DFT-PBEsol gives hexagonal Co3 Si2 (P-6m2) a density of states N(E) averaged over approximately EF ± 0.2 eV of 0.926 states/eV per atom, a spin polarization P close to the Fermi level of -28.66 % and a max. atomic spin moment ms of 0.580 μ_B.